DFT results

Compound	Space group	System	Theory	Result
Ta2Ge	I4/mmm	-	r2SCAN	C13 118.6 GPa; C33 407.9 GPa; C44 84.45 GPa; Poisson's ratio νH in the Hill approximation 0.287; longitudinal wave velocity of the polycrystalline aggregate 4.805 km/s; transverse wave speed cT in a polycrystalline solid 2.627 km/s
Mg3MnN2O	P4/mmm	-	r2SCAN+SOC	density of states within about 0.2 eV of the Fermi energy 0.218 states/eV per atom; largest single-site spin moment (m_max) 3.331 μ_B; maximum absolute m_orb over all atomic sites 0.003 μ_B
Mg2Cd8S6TeSe3	Pm	at 4 GPa	GLLB-SC	mh* (harmonic average over directions) 0.560 mₑ
Ca2InSbO6	R3	-	r2SCAN	bulk modulus B 148 GPa
TiZr2C2	Immm	+3% equibiaxial strain in (001)	r2SCAN+SOC	density of states within about 0.2 eV of the Fermi energy 0.517 states/eV per atom
MgCu2GeSe4	I-4	-	SCAN	E_form -0.5 eV per atom
Co4PtNi	Pmm2	-	r2SCAN	E_form 0.0 eV per atom
NbRu2Li	Fm-3m	-	LDA	cell volume per atom 13 Å^3/atom